When vanadium-site chromium in O4 V2 Zn1 (I4₁/amd, No. 141) (1 out of 8) is calculated with PBEsol, the a-axis length is 5.850 Å, the cell length c is 8.328 Å, the mean dopant-site bond length (CN = 6) is 1.983 Å and the lattice volume change on a per-atom basis is -0.238 %.
When a neutral vacancy on the scandium sublattice (3-fold site) in N2 Sc3 (P-3m1, No. 164) (35-atom supercell, Sc-rich conditions) is calculated with PBEsol, the defect formation enthalpy ΔHf is 3.6 eV.